| Compound | Functional | Remark | Hirshfeld charge at the Cu center of the product [e] |
|---|---|---|---|
| the gas-phase oxidative addition CuCp + NH3 → CuH(NH2)Cp | ωB97X-D3(BJ) | a species has a lower, rearranged form; a species is a high-lying triplet, not what would really form | 0.46 |
| vapor-phase conversion of CuI into CuH(SiHCl2)I via SiH2Cl2 oxidative addition | ωB97X-D3(BJ) | a species has a lower, rearranged form; a species is a high-lying triplet, not what would really form | 0.32 |